Crystal & Case & Method & Remark & γ$_{surf}$ (mean of both faces, relative to the crystal and free HCl at 0 K) [J m⁻²] & Relative energy ΔE taking the bulk m-phase (P21/c) and isolated HCl at 0 K as zero [meV per cation] & Energy of the parent bulk crystal relative to the bulk monoclinic (P21/c) phase [meV per cation] & Average adsorption energy E$_{ads}$ per HCl molecule, referenced to the clean slab (negative if favourable) [eV] \\
\hline
a free-standing (110) film of 8 cation layers cut from monoclinic (P21/c) Hf0.5Zr0.5O2 & Hf and Zr in alternate planes, with 1 HCl taken up on each face per 38 Å² cell & r2SCAN on r2SCAN+rVV10 geometries & not checked against measurements & 0.59 & 175.8 & 0.3 & -2.353 \\